Computed values

BiVSe4 (Cm), at 1 GPa by PBE+D3(BJ) -> atomic volume 23 Å³ per atom
SnTi (#194) by PBEsol -> density of states within about 0.2 eV of the Fermi energy 0.421 states/eV per atom, Fermi-surface average of v$_F$ 2.718 10⁵ m/s